Simulation summary

Compound & Symmetry & System & Functional & Remark & Result \\
\hline
Y2Zr2Rh3 & R-3m & -0.5% biaxial strain in the (0001) plane & GGA-PBEsol & - & density of states within about 0.2 eV of the Fermi energy 0.699 states/eV per atom; E$_{strain}$ 0.492 meV/atom; ⟨σ$_∥$⟩ (tension positive) -0.616 GPa \\
NbV$_5$ & Cmmm & (001) in-plane biaxial strain of -1.5% & LDA & - & density of states within about 0.2 eV of the Fermi energy 1.711 states/eV per atom \\
BaGa$_2$Ir & Cmmm & - & LDA & - & density of states within about 0.2 eV of the Fermi energy 0.636 states/eV per atom \\
In & Pa$\bar{3}$ & - & GGA-PBEsol & - & density of states within about 0.2 eV of the Fermi energy 0.449 states/eV per atom \\
SrRhIrGe2 & I-4m2 & - & WC & - & density of states within about 0.2 eV of the Fermi energy 0.277 states/eV per atom \\
Ti3Sn & Pm-3m & -1.6% biaxial strain in the (001) plane & r2SCAN+SOC & doubtful: the average over energy may be far from the value at the Fermi level itself, and can even change the other way & density of states within about 0.2 eV of the Fermi energy 1.211 states/eV per atom \\
Ge$_2$Se$_6$Te & C2/m & (010) in-plane biaxial strain of +0.8% & r2SCAN+rVV10 & - & density of states within about 0.2 eV of the Fermi energy 0.143 states/eV per atom; E$_{strain}$ 0.526 meV/atom; ⟨σ$_∥$⟩ (tension positive) 0.530 GPa \\
CaP$_2$Pd$_4$Si$_2$Y & P4mm & +3% [110] uniaxial strain, lateral dimensions fixed & r²SCAN & - & density of states within about 0.2 eV of the Fermi energy 0.398 states/eV per atom; E$_{strain}$ 7.389 meV/atom; stress along the uniaxial loading direction (positive for tension) 4.517 GPa \\